Computed values

LiGeBO4 (I-4)
functional: r²SCAN+rVV10
D_calc: 3.71 g/cm^3
signed distance to the hull of all other phases (positive above): 5 meV/atom
atomization energy per atom: 5.64 eV/atom

Zr3TaCN3 (Pm-3m)
functional: r²SCAN
D_calc: 8.88 g/cm^3
atomization energy per atom: 7.35 eV/atom
DOS at the Fermi level: 0.322 per eV per atom

ThPt2Si2 (P4/nmm)
functional: r²SCAN
calculated electronic band gap: 0.0 eV

ScHg4H3 (P3m1)
functional: r²SCAN+rVV10
volume per atom: 17 Å^3/atom

K2Mo3As3 (P-6m2)
functional: PBEsol
mean linear thermal expansion coefficient at 300 K (full QHA, PBEsol): 21.8 10⁻⁶/K
degree of compensation of positive thermal expansion by NTE modes at T = 300 K, calculated with PBEsol: 0.0 %
adiabatic compression heating coefficient at 300 K calculated with PBEsol: 10.6 K/GPa

cubic double perovskite Cs2AgSbI6
functional: r²SCAN+rVV10
D_calc: 4.95 g/cm^3
signed distance to the hull of all other phases (positive above): 14 meV/atom
atomization energy per atom: 2.57 eV/atom

Lu2InGa3O9 (P63cm)
functional: r²SCAN
magnetic moment per atom: 0.0 Bohr magnetons per atom

Zn2Al3Sb3Se2 (Imm2)
functional: r²SCAN
clamped-ion permittivity ε∞ computed with the r2SCAN functional: 8.78